{"formula": "Sr9O7", "sg": "P-3m1, No. 164", "xc": "r²SCAN+rVV10", "density [g/cm³]": 4.57, "energy above competing phases [meV/atom]": 63, "cohesive energy [eV/atom]": 4.94, "states at Fermi level [per eV per atom]": 0.17}